r²SCAN+rVV10 gives C8H16N4S2 [C2/c] an electrons per atom (filled shells, C 2p) of 2.8, a band centre from the valence band top (filled shells, C 2p) of -5.80 eV, an electrons per atom (filled shells, H 1s) of 0.7, a band centre from the valence band top (filled shells, H 1s) of -6.38 eV, an electrons per atom (filled shells, N 2p) of 3.7 and a band centre from the valence band top (filled shells, N 2p) of -5.74 eV. r²SCAN+rVV10 gives the strontium scandium selenide SrSc2Se4 [Pnma, No. 62] an electrons per atom (filled shells, Sc 3d) of 1.6, an electrons per atom (filled shells, Se 4p) of 4.9 and a band centre from the valence band top (filled shells, Se 4p) of -2.28 eV.